clean W(110) compared with amorphous TiO2 with an OH density of 4.1 nm⁻², initial uptake of tetrakis(dimethylamido)hafnium after the inhibitor (dimethylamino)trimethylsilane (100 Pa; a layer with a one-molecule gap in each cell wherever it stays), P_prec = 10 Pa by transition-state theory on optB88-vdW//r²SCAN+rVV10 (no better than guessing on published processes) (remark: r2SCAN+rVV10 missed its lab check on sticking probabilities; first steps on ideal surfaces, not a film's selectivity; one patch of a glass that a learned potential made; the limits are for a further step that takes 1 s or no time; this approach missed its lab check on selectivity; uptake on TiO2 may be too low; uptake on W(110) may be too high) → lower limit of log10 of the uptake rate on W(110) over that on TiO2 (350 °C) 0.0, upper limit of log10 of the uptake rate on W(110) over that on TiO2 (350 °C) 1.7